Calculations on tungsten incorporated on the carbon sublattice in orthorhombic Si₂CN₄ in Aea2 with DD-RSH-CAM (remark: spin-orbit coupling matters here, and is left out; less sure for a partly filled d or f shell; the carriers may be the host's own; a charge may not be stable) yield a transition level above valence band (-2/-3) of 5.87 eV, a transition level below conduction band (-2/-3) of 1.59 eV, a transition level above valence band (-3/-4) of 6.95 eV and a transition level below conduction band (-3/-4) of 0.50 eV.
With HISS, we obtain for the hydrogen–carbon complex (Hᵢ–C_Si) in α-quartz SiO₂ (spin magnetic moments of 1 and 0 μB in charge states 0 and -1, respectively, metastable in charge state -1) (remark: it has rearranged away from the named sites; one charge is never the lowest (negative U); this method missed its lab check) a transition level above valence band (0/-1) of 7.01 eV and a transition level below conduction band (0/-1) of 1.96 eV.
Calculations on germanium incorporated on the arsenic sublattice in cubic InAl₃As₄ in P-43m (alloy with ordered site occupancies) with DD-RSH-CAM (remark: this method missed its lab check) yield a transition level above valence band (0/-1) of 0.52 eV and a transition level below conduction band (0/-1) of 1.74 eV.
With DD-RSH-CAM, we obtain for Mn on Ge's site in alpha-quartz GeO2 in P3121 (remark: less sure for a partly filled d or f shell; the host's gap may be too wide; this method missed its lab check) a transition level above valence band (+1/0) of 2.30 eV, a transition level below conduction band (+1/0) of 6.08 eV, a transition level above valence band (0/-1) of 4.02 eV, a transition level below conduction band (0/-1) of 4.36 eV, a transition level above valence band (-1/-2) of 6.67 eV and a transition level below conduction band (-1/-2) of 1.71 eV.
Calculations on an adatom of Al on free-standing monolayer antimonene (buckled honeycomb) with rev-vdW-DF2 (remark: its spin or shape changed in this method; such values missed their lab check) yield a transition level above valence band (+1/0) of -0.12 eV, a transition level below conduction band (+1/0) of 1.34 eV, a transition level relative to the vacuum level (+1/0) of -5.08 eV, a transition level above valence band (0/-1) of 0.92 eV, a transition level below conduction band (0/-1) of 0.30 eV and a transition level relative to the vacuum level (0/-1) of -4.04 eV.
Calculations on antimony incorporated on the aluminum sublattice in rhombohedral LaAlO₃ (overall spin moment 1 μB when the defect charge is +1, 0 μB when it is 0) with HSE06 hybrid DFT (remark: one charge is never the lowest (negative U)) yield a transition level above valence band (+1/0) of 3.83 eV and a transition level below conduction band (+1/0) of 1.63 eV.
Calculations on the vacancy–calcium complex (V_O–Ca_Ga) in beta-Ga₂O₃ in C2/m (O site: 3-fold Ga coordination, mean distance 1.91 Å, Ga site: 6-fold O coordination, mean distance 2.00 Å, net moment 1 μB (q = 0) and 0 μB (q = -1), metastable geometry for q = -1) with HSE06 hybrid DFT (remark: one charge is never the lowest (negative U)) yield a transition level above valence band (0/-1) of 3.20 eV and a transition level below conduction band (0/-1) of 1.01 eV.
With DD-RSH-CAM, we obtain for interstitial Mn in HfZrO4 in Cmmm (remark: a lower state may be missing; less sure for a partly filled d or f shell; an unsure finite-size correction; the carriers may be the host's own; a charge may not be stable; this method missed its lab check) a transition level above valence band (+5/+4) of 1.05 eV and a transition level below conduction band (+5/+4) of 5.47 eV.
With HSE06 hybrid DFT, we obtain for Be on Ga's site next to a vacancy of Ga in zinc-blende GaAs in F-43m (net spin 0 μB at charge 0 and 1 μB at charge -1, in a metastable form at charge -1) (remark: the same atoms are lower as another defect; the spin is unsure; may be a broken-symmetry spin state) a transition level above valence band (0/-1) of 0.35 eV and a transition level below conduction band (0/-1) of 1.00 eV.
With HSE06 on r2SCAN geometries, we obtain for an Ru atom inserted into amorphous La₂Hf₂O₇ (averaged over cells with only the lowest-energy site of each counted) (remark: not checked against measurements; a learned potential made the glass) a transition level above valence band (+4/+2) of 1.97 eV, a transition level above valence band (+2/+1) of 2.72 eV, a transition level above valence band (+1/0) of 3.09 eV and a transition level above valence band (0/-1) of 4.12 eV.
With r2SCAN+rVV10 with HSE06 band edges, we obtain for an interstitial cobalt atom in tetragonal MgZnSe₂ in P-4m2 (alloy with ordered site occupancies) (remark: a lower state may be missing; less sure for a partly filled d or f shell; the host's gap may be too narrow) a transition level above valence band (+2/+1) of 0.90 eV, a transition level below conduction band (+2/+1) of 2.04 eV, a transition level above valence band (+1/0) of 2.69 eV and a transition level below conduction band (+1/0) of 0.25 eV.
Calculations on interstitial Pt in ferroelectric LiTaO3 in R3c with DD-RSH-CAM (remark: a lower state may be missing; spin-orbit coupling matters here, and is left out; less sure for a partly filled d or f shell; a charge may not be stable; this method missed its lab check) yield a transition level above valence band (0/-1) of 5.70 eV, a transition level below conduction band (0/-1) of 0.84 eV, a transition level above valence band (-1/-2) of 5.90 eV and a transition level below conduction band (-1/-2) of 0.64 eV.
With DD-RSH-CAM + a hydrogenic model with r2SCAN's band mass, we obtain for yttrium incorporated on the lead sublattice in rock-salt PbSe (remark: spin-orbit coupling matters here, and is left out; this method missed its lab check) a transition level above valence band (+1/0) of 0.54 eV and a transition level below conduction band (+1/0) of 0.00 eV.
Calculations on the nitrogen–carbon complex (N_Ge–C_Ge) in diamond-cubic Ge in Fd-3m (overall spin moment 1 μB when the defect charge is -2, 0 μB when it is -3) with r2SCAN meta-GGA (remark: it has rearranged away from the named sites; one charge is never the lowest (negative U); depends on the cell's size; one charge would lose its carrier to a band; this method missed its lab check) yield a transition level above valence band (-2/-3) of 0.48 eV and a transition level below conduction band (-2/-3) of -0.03 eV.
Calculations on an adsorbed nickel atom on freestanding single-layer WS₂ (2H phase) under a biaxial tensile strain of 4% with r2SCAN+rVV10 (remark: such values missed their lab check) yield a transition level above valence band (+1/0) of -0.23 eV, a transition level below conduction band (+1/0) of 1.24 eV and a transition level relative to the vacuum level (+1/0) of -5.92 eV.
Calculations on interstitial Pt in rhombohedral YOF in R-3m with G₀W₀@r2SCAN + r2SCAN relaxation energies (remark: a lower state may be missing; spin-orbit coupling matters here, and is left out; less sure for a partly filled d or f shell; an unsure finite-size correction; a charge may not be stable; the host's gap may be too narrow; not converged with the cell's size; not checked against measurements) yield a transition level above valence band (+3/+2) of 2.02 eV.
With HSE06 hybrid DFT, we obtain for indium incorporated on the germanium sublattice in triclinic Ge₄SeS₃ in P-1 (atomically ordered alloy, substitution at the 2i Wyckoff site, 3 neighbouring S atoms, average site–S distance 2.44 Å) (remark: a charge may not be stable; not checked against measurements) a transition level above valence band (+1/0) of 0.48 eV, a transition level below conduction band (+1/0) of 1.15 eV, a transition level above valence band (0/-1) of 0.63 eV and a transition level below conduction band (0/-1) of 1.01 eV.
With r2SCAN+rVV10 with HSE06 band edges, we obtain for bromine incorporated on the antimony sublattice in cubic AlSb in F-43m (remark: spin-orbit coupling matters here, and is left out) a transition level above valence band (+2/0) of 0.93 eV and a transition level below conduction band (+2/0) of 0.83 eV.
With DD-r2SCAN, we obtain for the germanium–calcium complex (Ge_Ga–Ca_Ga) in wurtzite GaN (ground-state configuration in each charge state) (remark: its two charges lie on unlike sites or axes; not checked against measurements) a transition level above valence band (+1/0) of 0.47 eV, a pressure coefficient of the transition level's height above the valence band (+1/0) of -3 meV/GPa and a pressure coefficient of the transition level's depth below the conduction band (+1/0) of 40 meV/GPa.
Calculations on vanadium incorporated on the hafnium sublattice in tetragonal HfSiO₄ in I4₁/amd with G₀W₀@r2SCAN + r2SCAN relaxation energies (remark: less sure for a partly filled d or f shell; the host's gap may be too narrow; not converged with the cell's size; not checked against measurements) yield a transition level above valence band (+1/0) of 1.98 eV.
Calculations on an interstitial potassium atom in cubic Ga₇AlAs₈ in F-43m (alloy with ordered site occupancies) with HSE06 + a hydrogenic model with r2SCAN's band mass (remark: a lower state may be missing; spin-orbit coupling matters here, and is left out; this method missed its lab check) yield a transition level above valence band (+1/0) of 1.48 eV and a transition level below conduction band (+1/0) of 0.00 eV.
Calculations on Si on Al's site in alpha-Al2O3 in R-3c (net spin 1 μB at charge -2 and 0 μB at charge -3) with HISS (remark: this method missed its lab check) yield a transition level above valence band (-2/-3) of 8.49 eV and a transition level below conduction band (-2/-3) of 0.95 eV.
With r2SCAN with HSE06 band edges, we obtain for ruthenium incorporated on the gallium sublattice in luzonite Ga₃AlAs₄ (alloy with ordered site occupancies) (remark: less sure for a partly filled d or f shell) a transition level above valence band (+1/0) of 0.79 eV, a transition level below conduction band (+1/0) of 0.88 eV, a transition level above valence band (0/-1) of 1.20 eV and a transition level below conduction band (0/-1) of 0.47 eV.
With HSEsol, we obtain for the beryllium–beryllium complex (Be_Al–Be_Al) in zinc-blende AlAs (ground-state configuration in each charge state) (remark: not checked against measurements) a transition level above valence band (0/-1) of 0.28 eV, a pressure coefficient of the transition level's height above the valence band (0/-1) of -49 meV/GPa and a pressure coefficient of the transition level's depth below the conduction band (0/-1) of 29 meV/GPa.